Computed values

SnLaCsI6 in P312 by r2SCAN+rVV10 => electron mass (in the ab plane) 8.4 m_e, electron mass (along c) 17 m_e